Computed values

* GaCoRe2Ge4 (P-4n2, #118): DFT (r2SCAN) mass per unit volume 10.91 g/cm3, energy above the convex hull of competing phases 133 meV per atom, cohesive energy per atom 4.65 eV per atom